- GeBiSbTe4 in C2/m, +2% biaxial strain in the (001) plane: DFT-PBE (remark: doubtful: the average over energy may be far from the value at the Fermi level itself, and can even change the other way) density of states N(E) averaged over approximately EF ± 0.4 eV 0.444 states/eV per atom
- AuInBr4 in R-3m: DFT-r2SCAN density of states N(E) averaged over approximately EF ± 0.4 eV 0.921 states/eV per atom
- Ta8CN7 in Pm: DFT-PBEsol density of states N(E) averaged over approximately EF ± 0.4 eV 0.289 states/eV per atom
- Cu2TeSe in P-6m2, at 6 GPa: revPBE+D3(BJ) density of states N(E) averaged over approximately EF ± 0.4 eV 0.347 states/eV per atom
- TiSiGeNbO8 in I-4m2: WC density of states N(E) averaged over approximately EF ± 0.4 eV 0.309 states/eV per atom, spin polarization around the Fermi energy 65.92 %, largest on-site spin moment 0.567 μ_B
- Au7In3Sn2Bi3 in P3m1, -1.5% biaxial strain in the (0001) plane: DFT-PBE density of states N(E) averaged over approximately EF ± 0.4 eV 0.430 states/eV per atom, E_strain 0.800 meV per atom, mean biaxial stress (tension positive) -0.157 GPa
- Ti4Nb4C5 in Cm, +2.4% biaxial strain in the (001) plane: DFT-PBE density of states N(E) averaged over approximately EF ± 0.4 eV 0.485 states/eV per atom, E_strain 15.62 meV per atom, mean biaxial stress (tension positive) 7.868 GPa
- Ir3CuAl12 in Pmm2, at 10 GPa: DFT (LDA) density of states N(E) averaged over approximately EF ± 0.4 eV 0.257 states/eV per atom
- TiNbAlC in P-6m2: DFT-PBEsol density of states N(E) averaged over approximately EF ± 0.4 eV 0.345 states/eV per atom, E_rel (reference: P-3m1 ordering, 0% unlike pairs) -20.36 meV per atom
- YFeNi4Se8 in F-43m: DFT-PBE density of states N(E) averaged over approximately EF ± 0.4 eV 0.607 states/eV per atom, spin polarization around the Fermi energy 33.42 %, largest on-site spin moment 2.886 μ_B
- TaMo5N6 in C2/m, +3% biaxial strain in the (001) plane, other dimensions held: DFT (LDA) density of states N(E) averaged over approximately EF ± 0.4 eV 0.435 states/eV per atom, E_strain 42.84 meV per atom, mean biaxial stress (tension positive) 22.57 GPa
- ZrTaC2 in P3m1: DFT-PBEsol density of states N(E) averaged over approximately EF ± 0.4 eV 0.267 states/eV per atom, ΔE relative to the P-3m1 configuration -25.54 meV per atom
- NbSSe in P-3m1: DFT (LDA) (remark: doubtful) density of states N(E) averaged over approximately EF ± 0.4 eV 0.694 states/eV per atom
- Au5Pd3Sn8 in P-3m1, +1.5% biaxial strain in the (0001) plane: WC density of states N(E) averaged over approximately EF ± 0.4 eV 0.403 states/eV per atom
- Co3Ni2Si10 in C2/m, -3% biaxial strain in the (001) plane: DFT-PBEsol density of states N(E) averaged over approximately EF ± 0.4 eV 0.194 states/eV per atom, E_strain 23.32 meV per atom, mean biaxial stress (tension positive) -10.21 GPa
- Ca3Cu2O4Cl2 in I4/mmm, -1.2% uniaxial strain along [001]: DFT (LDA) density of states N(E) averaged over approximately EF ± 0.4 eV 0.143 states/eV per atom